Computed values

the reaction IrF6* + B* → IrF5* + BF* on Ir(211) by optB88-vdW//rev-vdW-DF2 (remark: the same calculation in rev-vdW-DF2 missed its lab check) → activation barrier from the separately adsorbed reactants 0.83 eV
the reaction NH* + O* → OH* + N* on Si-terminated C54-TiSi2(111) by optB88-vdW//rev-vdW-DF2 (remark: the same calculation in rev-vdW-DF2 missed its lab check) → activation barrier from the separately adsorbed reactants 0.57 eV
reaction Ru(dmpd)2* + H* → Ru(dmpd)* + Hdmpd* on Ru(0001) precovered with 10.1 H per nm², 1.59 nm² cell, Hdmpd: 2,4-dimethyl-1,3-pentadiene, dmpd: 2,4-dimethylpentadienyl by optB88-vdW//rev-vdW-DF2 (remark: the same calculation in rev-vdW-DF2 missed its lab check on clean surfaces' barriers; the search may have missed a lower arrangement of the layer; the path may rise further; the barrier may be too low, as DFT didn't follow the whole path; a lower path may have been missed; only an estimate, as no saddle converged) → activation barrier from the separately adsorbed reactants 1.38 eV
the reaction H2O* + Br* → HBr* + OH* on Mo(321) by rev-vdW-DF2 (remark: this method missed its lab check) → activation barrier from the separately adsorbed reactants 1.14 eV
the reaction Ir(EtCp)* + H* → Ir* + EtCpH* on Al/Ir-terminated IrAl(110), EtCpH: 1-ethylcyclopentadiene by RPBE//rev-vdW-DF2 (remark: a much lower path may exist; DFT didn't follow the whole path) → activation barrier from the separately adsorbed reactants 2.49 eV
reaction Rh(Me-amd)(CO)2* + O* → Rh(CO)2* + CH3NC(CH3)(O)NCH3* on Rh(111), Me-amd: N,N'-dimethylacetamidinate by optB88-vdW//rev-vdW-DF2 (remark: the same calculation in rev-vdW-DF2 missed its lab check; only an estimate, as no saddle converged) → activation barrier from the separately adsorbed reactants 1.79 eV
the reaction BF* + H* → HF* + B* on W(110) by r2SCAN+rVV10//rev-vdW-DF2 (remark: the same calculation in rev-vdW-DF2 missed its lab check; only an estimate, as no saddle converged) → activation barrier from the separately adsorbed reactants 2.66 eV
reaction Mo((CH3)3CN)2(N(CH3)2)2* + H* → Mo((CH3)3CN)2(N(CH3)2)* + HN(CH3)2* on Si-terminated tetragonal MoSi2(112) by r2SCAN+rVV10//rev-vdW-DF2 (remark: the same calculation in rev-vdW-DF2 missed its lab check; the barrier may be far too high, as the path may not begin at the reactant's lowest pose) → activation barrier from the separately adsorbed reactants 1.73 eV
elementary step TiHCl3(ads) + H(ads) → TiCl3(ads) + H2(ads) on the Al-terminated (110) surface of Al3Ti by optB88-vdW//rev-vdW-DF2 (remark: the same calculation in rev-vdW-DF2 missed its lab check; the saddle is only one stage's, and another may be higher; DFT didn't follow the whole path) → activation barrier from the separately adsorbed reactants 0.92 eV